## Li3SiBO5 (Pna2_1, No. 33), neutral Si vacancy
r²SCAN results
vacancy-induced change in total magnetic moment: 0.00 μ_B

## BaCa(CO3)2 (P2_1/m, No. 11)
r²SCAN results
volumetric mass density: 3.70 g/cm3
energy relative to the most stable decomposition products: -3 meV/atom
E_coh: 6.08 eV per atom
lab value: density = 3.7 g/cm³ (barytocalcite)